Calculated properties

Formula; Case; Functional; Remark; Result
corundum (Al2O3); Al-site Ga adjacent to O-site N, charge -1, atom: N with 3 Al at 1.82 to 1.90 Å and 1 Ga at 1.83 Å, part of the defect; HSE06 ΔSCF on r²SCAN geometries; such values missed their lab check; core-level N 1s binding-energy shift (relative to N on O's site at charge -1) 0.37 eV
Si(110), with one H on each top Si atom; etch step (*Si)(*SiH)2SiH + H2O(g) + H2O(g) → (*Si)(*SiH)2Si(OH) + H2(g) + H2O(g) (H2O replacing H, with a second H2O as the proton's relay), 1.25 nm² cell; HSE06-D3(BJ)//r²SCAN+rVV10 with a CCSD(T) cluster correction; r2SCAN+rVV10 missed its lab check on barriers; "activation barrier (from the adsorbed state) 1.77 eV; transition-state energy (relative to the separated reactants) 1.31 eV; reverse barrier (from the adsorbed products) 2.13 eV"